We ran DD-PBE0 + transition-state theory with r2SCAN prefactors on interstitial H in loosely packed, low-density amorphous InGaZnO4 (5.24 g/cm³) (mean over sites) (remark: a learned potential made the glass; not checked against measurements) and found that its log10(k/s⁻¹) for the lowest-barrier proton transfer between O atoms at 100 °C, q = +1 is 3.9, its log10(k/s⁻¹) for the lowest-barrier proton transfer between O atoms at 250 °C, q = +1 is 6.5 and its log10(k/s⁻¹) for the lowest-barrier proton transfer between O atoms at 400 °C, q = +1 is 7.9.
We ran HSE06 + transition-state theory with r2SCAN prefactors on an interstitial H2 molecule in amorphous Ga-Zn oxide (Ga:Zn = 5:1) (mean over sites beside voids) (remark: a learned potential made the glass; not checked against measurements) and found that its log10 of the lowest-barrier reaction rate (per second) from H2 to metal-bound H and hydroxyl at 100 °C in charge state 0 is 0.6, its log10 of the lowest-barrier reaction rate (per second) from H2 to metal-bound H and hydroxyl at 250 °C in charge state 0 is 3.8 and its log10 of the lowest-barrier reaction rate (per second) from H2 to metal-bound H and hydroxyl at 400 °C in charge state 0 is 5.6.